Cl-covered Si(001)-2×1, strained by −1.5% in its plane, reaction SiCl2(g) + Cl* → SiCl3* (insertion in a surface bond) at a surface Si atom, 2.29 nm² cell by transition-state theory on r²SCAN+rVV10 (remark: not checked against measurements) → base-10 logarithm of the per-site rate (s⁻¹, per free site) of barrier crossing from the gas at 1 Torr and 400 °C -0.1, base-10 logarithm of the per-site rate (s⁻¹, per free site) of barrier crossing from the gas at 1 Torr and 600 °C 0.2, base-10 logarithm of the per-site rate (s⁻¹, per free site) of barrier crossing from the gas at 1 Torr and 800 °C 0.5, base-10 logarithm of the per-site rate (s⁻¹, per free site) of barrier crossing from the gas at 1 Torr and 1000 °C 0.7, base-10 logarithm of the rate constant (s⁻¹) at 400 °C, with the adsorbed state as the initial state 8.8, base-10 logarithm of the rate constant (s⁻¹) at 600 °C, with the adsorbed state as the initial state 9.4
amorphous SiO2 with an areal fluorine density of 4.1 atoms/nm², etch step (*O)2SiF2 + CF2(g) → (*O)SiF2-CF2-*O (CF2 inserting into the Si-O back bond), initial-state bond distances from one Si at the site: 1.56 and 1.58 Å to F, 1.60 and 1.61 Å to O, with the 1.61 Å bond breaking, surface cell of 1.45 nm² by transition-state theory on rev-vdW-DF2//r²SCAN+rVV10 (remark: r2SCAN+rVV10 missed its lab check on barriers; one patch of a glass that a learned potential made; one site of one small amorphous model; the surface is metastable, as it has a lower form) → log10 reaction rate (s⁻¹ per free site, from gas, 1 Torr, 25 °C) -4.7, log10 reaction rate (s⁻¹ per free site, from gas, 1 Torr, 250 °C) -2.3, log10 reaction rate (s⁻¹ per free site, from gas, 1 Torr, 600 °C) -0.9, log10 of the forward rate constant (s⁻¹) at 25 °C, starting from the adsorbed reactant 2.9, log10 of the forward rate constant (s⁻¹) at 250 °C, starting from the adsorbed reactant 6.4